Simulation summary

Crystal & Space group & System & Method & Remark & Surface energy per unit area [J m-2] & measured \\
\hline
HgZnS2 & P3m1 & (11-20) surface, 4.0 Å film & PET-OMat-S (machine-learned potential) & - & 0.2 & - \\
B1 sodium bromide(110) slab & - & 6.4 Å film & PET-MAD-S 1.6 (machine-learned potential) & - & 0.3 & NaBr (Fm-3m): surface energy = 0.178 J/m² ((001) face, extrapolated to 0 K, cleavage or contact angle) \\
Al$_{2}$AsSb(100) slab & P-4m2 & 6.4 Å film & revTPSS & doubtful: it includes the strain energy of another functional's geometry & 0.7 & - \\
WMoGe$_{2}$Si$_{2}$(110) slab & C2/m & 9.0 Å film & PET-OMat-S (machine-learned potential) & - & 1.7 & - \\
InGaAlAs3 & P3m1 & (11-20) surface, 10.4 Å film & SCAN & doubtful: it includes the strain energy of another functional's geometry & 0.7 & - \\
Fe$_{5}$Ni(010) slab & Cmmm & 18.1 Å film & DFT (LDA) & doubtful: it includes the strain energy of another functional's geometry & 3.0 & - \\
rock-salt ytterbium telluride(001) slab & - & 6.2 Å film & DFT-PBEsol & - & 0.4 & - \\
titanium dioxide-B(001) slab & - & 12.5 Å film & DFT-PBEsol & - & 0.6 & TiO2 (rutile, P42/mnm): mean surface energy = 2.2 J/m² (surface enthalpy) \\
rhombohedral perovskite BiAlO$_{3}$(11-20) slab & - & 5.4 Å film & DFT-PBEsol & doubtful: it includes the strain energy of another functional's geometry & 1.0 & - \\
D0c Pt$_{3}$Al(101) slab & - & 8.9 Å film & PET-OMAD-S (machine-learned potential) & - & 1.7 & - \\
zinc-blende ScN & F-43m & (110) surface, 5.1 Å film & DFT-PBEsol & - & 1.7 & - \\
C54 TiSi2 & Fddd & (001) surface, 10.6 Å film & DFT-PBE & doubtful: it includes the strain energy of another functional's geometry & 1.9 & - \\
GeZrO$_{4}$(010) slab & Cmmm & 6.7 Å film & DFT-r2SCAN & - & 1.0 & - \\
beta-MoSi2 & P6222 & (0001) surface, 11.0 Å film & SCAN & doubtful: it includes the strain energy of another functional's geometry & 2.2 & - \\
FeB-type YNi(010) slab & Pnma & 4.1 Å film & DFT-PBEsol & - & 1.4 & - \\
Ag$_{2}$Ti$_{2}$SiGe(100) slab & Pmn2$_{1}$ & 5.7 Å film & PET-OMat-S (machine-learned potential) & - & 1.5 & - \\
GaAlP$_{2}$(11-20) slab & R3m & 7.8 Å film & PBE+D3 & doubtful: it includes the strain energy of another functional's geometry & 1.0 & - \\
ZrTiO4 & C2/m & (100) surface, 5.1 Å film & DFT-PBE & - & 1.0 & - \\
KMnP(100) slab & P4/nmm & 9.5 Å film & SevenNet-0 (machine-learned potential) & not the ground state & 0.6 & - \\
aluminum nitride(110) slab & F-43m & 9.3 Å film & LAK & doubtful: it includes the strain energy of another functional's geometry & 2.5 & - \\
CGeSi6 & P3m1 & (11-20) surface, 7.4 Å film & PET-MAD-S 1.6 (machine-learned potential) & - & 1.0 & - \\
MgCdZnO$_{3}$(11-20) slab & P3m1 & 6.3 Å film & DFT-PBE & - & 1.2 & - \\
Co$_{2}$HfSi$_{2}$(100) slab & I4/mmm & 3.7 Å film & DFT-PBE & - & 2.4 & - \\
W$_{2}$MoSi$_{6}$(010) slab & Fmmm & 15.7 Å film & MACE-MPA-0 (machine-learned potential) & - & 2.2 & - \\